First-principles data

At the r²SCAN+rVV10 level, Rh(111) slab, initially bare, with S surface coverage of 5.4 atoms per square nanometre (0.75 nm² supercell) (remark: from a provisional projection; r2SCAN+rVV10's magnetism here may be an artefact) shows a bond-averaged S–Rh ICOHP for added S with 3-fold Rh coordination in an fcc hollow of -3.34 eV and an average ICOBI(S–Rh) (added S at fcc site, bound to 3 Rh) of 0.57.